Simulation summary

[DFT-r2SCAN] Ti₂LuN₂ [Immm]: bulk modulus = 173 GPa
[DFT-r2SCAN] Cu₂RuNi₉ [P3̄m1], (101̄1) facet: surface energy = 2.28 J/m²
[DFT-HSE06] ZnLiNaTe₂ [P3m1]: computed band gap = 1.78 eV
[DFT-HSE06] Bi₆Cs₂O₃S₆Cl₂ [C2/m]: computed least direct gap = 1.28 eV